## KTl3O2F4 (space group Pmc2_1)
GGA-PBE results
total magnetic moment per atom: 0.0 μ_B/atom